Computed values

## tetragonal intermetallic Hf4PtAg (P4/mmm)
HSE06 results
computed bandgap: 0.00 eV

## trigonal S2 Se4 Sn3 (P3m1), +1% uniaxial strain along [0001], other dimensions held
HSE06+D3(BJ) results
computed bandgap: 1.35 eV

## rhombohedral S3 Se3 Sn2 Ti1 (R3)
MACE-MPA-0+D3(BJ) (machine-learned potential) results
bulk elastic modulus: 29 GPa

## tetragonal C1 Nb1 Si1 (P4/nmm)
r2SCAN results
density of states within about 0.2 eV of the Fermi energy: 0.444 states/eV per atom
direction-averaged Drude plasma frequency: 8.346 eV
ħω_p,ab: 6.980 eV
Drude ħω_p (c-axis component): 10.56 eV
direction-averaged ρλ: 6.153 10⁻¹⁶ Ω m²
bulk resistivity × MFP, basal plane: 8.548 10⁻¹⁶ Ω m²